When V_{Y}[0] in MgYAg (P31m) (27-atom cell, from the pure elements) is calculated with MACE-MPA-0 (machine-learned potential), the defect formation energy is 2.16 eV.
We ran DFT-PBEsol on Al substituting for Sn (next to 3 Ge and 1 Sn) in Sn5Ge3Si2 (R3m) (20% Al) (remark: doubtful) and found that its density of states within about 0.4 eV of the Fermi level is 0.228 states/eV per atom.